DFT results

With r2SCAN, we obtain for MnNiSb (space group R-3m) a density of 7.63 g/cm³, an energy above competing phases of 82 meV/atom, a cohesive energy of 3.77 eV/atom and a states at Fermi level of 0.32 per eV per atom. As measured, MnNiSb (C1_b half-Heusler, F-43m) has a density of 7530 kg/m³.
Calculations on Pd2ScY (space group Fm-3m) with r2SCAN yield a bulk modulus of 106 GPa.